formula & symmetry & case & method & remark & result & measured \\
\hline
Ti$_{2}$NbZn & I4/mmm & - & vdW-DF2 & - & lowest optical-branch frequency at the BZ center (negative for an imaginary mode) 144.5 cm^-1 & - \\
RbC & Immm & - & DD-r²SCANH & - & computed minimum vertical band gap 6.324 eV & - \\
NiPdZn$_{2}$As$_{2}$ & P-4m2 & +1.5% axial strain in the [100] direction & HSE06 & - & mean density of states in a window of roughly ±0.2 eV centred on E$_{F}$ 0.216 states/eV per atom; E(ε) − E(0) 0.902 meV/atom; uniaxial stress (tension positive) 1.315 GPa & - \\
Ir$_{2}$Al$_{2}$Ge & P-3m1 & - & HISS & - & bulk elastic modulus 211 GPa & - \\
Ag2CdHfSe2Te2 & Fmm2 & - & PBEsol & without LO-TO splitting & highest phonon wavenumber at q = 0 (without LO–TO splitting) 226 cm^-1 & - \\
MgTiNi4 & F-43m & - & PBEsol & - & isotropically averaged Drude plasma energy 2.506 eV; ρ$_{0λ}$ averaged over transport directions 20.17 10⁻¹⁶ Ω m²; Poisson's ratio from the Hill-averaged bulk and shear moduli 0.292; longitudinal wave velocity of the polycrystalline aggregate 6.419 km/s; speed of sound (shear waves, polycrystal) 3.478 km/s; θ$_{D}$^el 501.1 K & - \\
CaTe & P63/mmc & at 1.5 GPa, started as wurtzite & r²SCAN+rVV10 & - & enthalpy relative to the NiAs-type phase 195.9 meV/atom & - \\
Ni2Ir & P-6m2 & - & r2SCAN & doubtful & Voigt–Reuss–Hill shear modulus 102.9 GPa; aggregate Young's modulus Y (VRH) 272.4 GPa; elastic constant C$_{11}$ 442.1 GPa; elastic constant C$_{12}$ 200.9 GPa; elastic constant C$_{13}$ 152.2 GPa; elastic constant C$_{33}$ 420.5 GPa & - \\
ilmenite-type zinc metatitanate & R-3 & uniaxial ε_[0001] = +2.25%, ε$_{⊥}$ = 0 & PBEsol & - & static ε$_{r}$ 28 & unstrained ZnTiO3 (R-3): static permittivity 20 (at 1 MHz) \\
In2BiPO8 & Immm & - & r2SCAN & doubtful: the cell and its end members may not have kept one structure & mixing energy relative to InBiO$_{4}$ and InPO$_{4}$ in the Cmmm structure 37.83 meV/atom & - \\
CuHg$_{2}$GaTe$_{4}$ & Cm & same cell size and shape as CuHg$_{2}$InTe$_{4}$ & PBEsol & without LO-TO splitting & highest phonon wavenumber at q = 0 (without LO–TO splitting) 180 cm^-1 & - \\
Ta$_{3}$TiRh$_{2}$ & P4mm & - & MS-B86bl & - & mean density of states in a window of roughly ±0.2 eV centred on E$_{F}$ 0.813 states/eV per atom & - \\